Computed values

wurtzite CdS by r2SCAN0 -> calculated maximum bandgap in the neighbourhood of the Fermi energy 3.231 eV, calculated E_gap (HOMO-LUMO) 3.231 eV [experimental value: band gap = 2.4 eV (295 K)]
Heusler GaMnCo₂ [#225], rhenium replacing manganese, x_Re = 25% by DFT (r2SCAN) -> DOS near E_F (about ±0.4 eV) 0.558 states/eV per atom, spin polarisation in the vicinity of the Fermi level 26.80 %, net spin magnetization integrated over the cell 16.43 Bohr magnetons, largest single-site spin moment (m_max) 3.251 Bohr magnetons
Na₅H₄F [#166], neutral sodium vacancy (site 3 of 3), 30 atoms per supercell, pure elements as reference by r2SCAN+D4 -> E_form 3.5 eV
PtTa2Te5Se [Cm] by hybrid DFT (HSE06) -> DOS near E_F (about ±0.4 eV) 0.157 states/eV per atom